compound & symmetry & method & remark & result \\
\hline
Zr2ZnAl3 & R-3m, no. 166 & r2SCAN+SOC & - & density of electronic states g(E) within roughly 0.2 eV on either side of the Fermi level 0.454 states/eV per atom \\
TaCo3S4 & P-43m & MACE-MPA-0 (machine-learned potential) & not the ground state & lowest ω_opt(Γ) (< 0 if imaginary) 90.40 cm^-1 \\